DFT-PBEsol predicts that Co5AgSn2 in Amm2 (at 5 GPa) has a lattice parameter a of 4.204 Å, a lattice constant b of 5.483 Å, a cell length c of 8.940 Å, a ρ_calc of 10.31 g/cm3, an average nearest-neighbor distance of 2.506 Å and a ⟨d⟩ from the Co site to its 12 NNs of 2.628 Å. DFT-PBEsol gives a two-dimensional (2D) nanosheet of ZrVSe2Te2 a lattice parameter a of 3.631 Å, a lattice constant b of 6.231 Å, an average nearest-neighbor distance of 2.605 Å, a separation of the outermost nuclei along the surface normal of 3.450 Å, a shortest Te–neighbor distance in the first coordination shell of 2.738 Å and a longest Te bond length in the first coordination shell of 2.893 Å. DFT-PBE gives PdAuSn2 in P-3m1 (-0.75% uniaxial strain along [0001]) a lattice parameter a of 4.250 Å, a cell length c of 5.636 Å, a ρ_calc of 10.18 g/cm3, an average nearest-neighbor distance of 2.794 Å, a shortest Pd–neighbor distance in the first coordination shell of 2.786 Å and a longest Pd bond length in the first coordination shell of 2.818 Å. r2SCAN+D3(BJ) gives trigonal W3ReS4Se4 in P3m1 (ε_biax = +2% in the (0001) plane) a lattice parameter a of 3.299 Å, a cell length c of 25.06 Å, a ρ_calc of 8.306 g/cm3, an average nearest-neighbor distance of 2.453 Å, a shortest W–neighbor distance in the first coordination shell of 2.427 Å and a longest W bond length in the first coordination shell of 2.537 Å. DFT-r2SCAN gives monoclinic Ir2Ni6GeSi7 in Pm (ε_biax = -0.5% in the (001) plane) a lattice parameter a of 5.171 Å, a lattice constant b of 3.396 Å, a cell length c of 11.58 Å, a ρ_calc of 8.212 g/cm3, an average nearest-neighbor distance of 2.308 Å and a shortest Ir–neighbor distance in the first coordination shell of 2.329 Å. DFT-PBEsol gives tetragonal TaNbO5 in I4mm (6 GPa) a lattice parameter a of 5.211 Å, a cell length c of 9.324 Å, a ρ_calc of 4.641 g/cm3, an average nearest-neighbor distance of 1.880 Å, a shortest O–neighbor distance in the first coordination shell of 1.854 Å and a longest O bond length in the first coordination shell of 1.908 Å. DFT (LDA) predicts that hexagonal NbW2CN2 in P-6m2 has a lattice parameter a of 2.888 Å, a cell length c of 8.471 Å, a ρ_calc of 13.59 g/cm3, an average nearest-neighbor distance of 2.176 Å, a shortest Nb–neighbor distance in the first coordination shell of 2.212 Å and a longest Nb bond length in the first coordination shell of 2.212 Å. DFT-r2SCAN predicts that trigonal HfTiVN3 in P3m1 (4 GPa) has a lattice parameter a of 3.053 Å, a cell length c of 7.300 Å, a ρ_calc of 8.997 g/cm3, an average nearest-neighbor distance of 2.124 Å, a shortest Hf–neighbor distance in the first coordination shell of 2.173 Å and a longest Hf bond length in the first coordination shell of 2.201 Å.